monoclinic GeO₂ (C2/m)
functional: GW (G0W0@r2SCAN)
calculated E_g^dir: 4.828 eV
experiment: GeO2 (rutile, P42/mnm): band gap 4.68 eV